First-principles data

Compound & Symmetry & Theory & Remark & Result \\
\hline
orthorhombic ordered ZnSe0.8Te0.2 & Immm & r2SCAN & doubtful & DOS within ~0.2 eV of EF 0.138 states/eV per atom \\
rhombohedral GeSc2Te4 & R-3m & rev-vdW-DF2 & - & formation enthalpy -0.29 eV/atom \\